Simulation summary

Crystal & System & Method & Forming H–C bond length [Å] & Mayer bond order between the bond-forming H and C atoms \\
\hline
Zn(CH$_3$)$_2$ + N$_2$H$_4$ → Zn(NH$_2$NH)(CH$_3$) + CH$_4$ TS (protolysis, gas phase) & singlet path & ωB97X-D3(BJ) & 1.43 & 0.51 \\